Computed values

simple cubic Ge, substitutional bismuth impurity, site fraction 1/32 by BLYP (remark: doubtful: it includes the strain energy of another functional's geometry) -> substitution energy E<sub>sub</sub> 0.57 eV
indium aluminum carbide InAl<sub>3</sub>C<sub>3</sub> (space group P-6m2), carbon-site arsenic (4-fold site), site fraction 1/12 by PBEsol -> substitution energy E<sub>sub</sub> -1.12 eV
Ag2SiTeO6 (space group R3), Bi substituting for Si, 1 in 4 by LDA -> substitution energy E<sub>sub</sub> 5.89 eV
ruthenium iridium oxide RuIrO<sub>4</sub> (space group Cmmm), oxygen-site phosphorus (next to 2 Ir and 1 Ru), -1.5% biaxial strain in the (100) plane ({110} in the parent tetragonal cell), 1/16 doping by SevenNet-0 (machine-learned potential) -> substitution energy E<sub>sub</sub> 3.24 eV
Hf5C2N3 (space group C2/m), O substituting for N (site 1 of 2), 1 in 9 by PBEsol (remark: doubtful: it includes the strain energy of another functional's geometry) -> substitution energy E<sub>sub</sub> -1.15 eV
In2PAs (space group Pmn21), Si substituting for As, 1 in 8 by PBEsol (remark: doubtful) -> substitution energy E<sub>sub</sub> 1.44 eV
Fe-Co compound Fe<sub>7</sub>Co (space group Im-3m), cobalt-site copper, site fraction 1/4 by LDA -> substitution energy E<sub>sub</sub> 0.58 eV
CGeSi<sub>2</sub> (space group P6<sub>3</sub>mc), carbon-site boron, site fraction 1/8 by PBEsol (remark: doubtful: it includes the strain energy of another functional's geometry) -> substitution energy E<sub>sub</sub> -1.24 eV
C<sub>3</sub>NTi<sub>4</sub> (space group Pm-3m), titanium-site bismuth (next to 4 C and 2 N), site fraction 1/16 by LDA (remark: doubtful: it includes the strain energy of another functional's geometry) -> substitution energy E<sub>sub</sub> 9.92 eV
beta-GaN, gallium-site germanium, site fraction 1/27 by MACE-MPA-0+D3(BJ) (machine-learned potential) -> substitution energy E<sub>sub</sub> 0.80 eV
tantalum tungsten molybdenum sulfide TaW<sub>2</sub>MoS<sub>8</sub> (space group P-6m2), sulfur-site tellurium (site 4 of 4), site fraction 1/24 by PBEsol (remark: doubtful: it includes the strain energy of another functional's geometry) -> substitution energy E<sub>sub</sub> 1.50 eV
sodium thallium oxide NaTlO<sub>2</sub> (space group R-3m), oxygen-site nitrogen, site fraction 1/14 by PBE -> substitution energy E<sub>sub</sub> 4.65 eV
C54-Si<sub>2</sub>Ti, silicon-site indium, +2.4% biaxial strain in the (001) plane, 1/24 doping by PBE -> substitution energy E<sub>sub</sub> 1.56 eV
In5Ga2AlSb8 (space group Amm2), Mg substituting for Ga, 1 in 4 by r²SCAN -> substitution energy E<sub>sub</sub> 0.03 eV
C<sub>3</sub>GeSi<sub>4</sub> (space group P-43m), germanium-site boron, site fraction 1/4 by RPBE (remark: doubtful: it includes the strain energy of another functional's geometry) -> substitution energy E<sub>sub</sub> -2.19 eV
NbW2Mo2C5 (space group P3m1), Fe substituting for W (site 2 of 2), 1 in 8 by r2SCAN+rVV10 (remark: doubtful: it includes the strain energy of another functional's geometry) -> substitution energy E<sub>sub</sub> 2.14 eV
cubic O<sub>3</sub>SrTi (space group Pm-3m), strontium-site lead, site fraction 1/7 by PBE -> substitution energy E<sub>sub</sub> 4.29 eV
C<sub>2</sub>N<sub>3</sub>Ti<sub>5</sub> (space group C2/m), titanium-site lead (next to 4 C and 2 N), site fraction 1/15 by PET-OMat-S (machine-learned potential) -> substitution energy E<sub>sub</sub> 9.15 eV
C<sub>4</sub>HfMoSi<sub>2</sub> (space group P3m1), molybdenum-site tungsten, site fraction 1/4 by PBE -> substitution energy E<sub>sub</sub> 0.00 eV
1T-Se<sub>2</sub>Ti (space group P-3m1), titanium-site lanthanum, site fraction 1/9 by r²SCAN (remark: doubtful: it includes the strain energy of another functional's geometry) -> substitution energy E<sub>sub</sub> 0.11 eV
C<sub>3</sub>Hf<sub>4</sub>N (space group Pm-3m), hafnium-site niobium (next to 6 C), site fraction 1/16 by PBEsol (remark: doubtful: it includes the strain energy of another functional's geometry) -> substitution energy E<sub>sub</sub> 0.73 eV
copper zinc oxide CuZnO<sub>2</sub> (space group P-4m2), zinc-site manganese, site fraction 1/8 by PBE -> substitution energy E<sub>sub</sub> -1.40 eV
O<sub>4</sub>SiSn (space group Cmmm), silicon-site boron, site fraction 1/4 by PBEsol -> substitution energy E<sub>sub</sub> 4.43 eV
indium gallium aluminum oxide InGa<sub>2</sub>AlO<sub>6</sub> (space group R3), indium-site lead, site fraction 1/4 by PBE -> substitution energy E<sub>sub</sub> 2.56 eV
AlGa3Sb4 (space group P-43m), Sn substituting for Al, 1 in 4 by PBE (remark: doubtful) -> substitution energy E<sub>sub</sub> 0.46 eV
GeSiCSn (space group R3m), P substituting for C, 1 in 7 by PBE+D3 (remark: doubtful: it includes the strain energy of another functional's geometry) -> substitution energy E<sub>sub</sub> -1.02 eV
sellaite (F<sub>2</sub>Mg), fluorine-site sulfur, +1.5% biaxial strain in the (001) plane, 1/16 doping by PBE+D3(BJ) (remark: doubtful: it includes the strain energy of another functional's geometry) -> substitution energy E<sub>sub</sub> 6.49 eV
Zn2SeTe (space group P3m1), I substituting for Te, 1 in 9 by PBE (remark: doubtful: it includes the strain energy of another functional's geometry) -> substitution energy E<sub>sub</sub> 0.84 eV
Mo4SSe7 (space group Pm), Cl substituting for Se (site 5 of 7), 1 in 14 by r2SCAN+rVV10 (remark: doubtful: it includes the strain energy of another functional's geometry) -> substitution energy E<sub>sub</sub> 0.70 eV
B20 CoSi (space group P213), As substituting for Si, 1 in 16 by PBEsol (remark: doubtful) -> substitution energy E<sub>sub</sub> 1.48 eV
rock-salt YSb (space group Fm-3m), As substituting for Sb, 1 in 16 by MACE-MPA-0 (machine-learned potential) -> substitution energy E<sub>sub</sub> -0.58 eV
Na-Au compound Na<sub>2</sub>Au (space group I4/mcm), sodium-site cadmium, site fraction 1/16 by LDA -> substitution energy E<sub>sub</sub> 0.02 eV